{"compound": "LaAgO₂ (lanthanum silver oxide)", "space_group": "R3̄m", "method": "DFT (PBEsol)", "remark": "doubtful", "conduction-band effective mass [m₀]": 0.68}